Mg2ZrMnN4 (P2/m) was studied in HSE06, where its calculated band-gap energy equals 0.73 eV.

Within HSE06, WOBr2I2 (P1) is found to have a calculated band-gap energy of 0.88 eV.

CH7F5N6O2S (P-1) (pressure: 2 GPa) was studied in RS-DDH, where its calculated band-gap energy equals 6.88 eV.

Within ωB97X, ZrSn2S2Se4 (Cm) (pressure: 2 GPa) is found to have a calculated band-gap energy of 5.11 eV.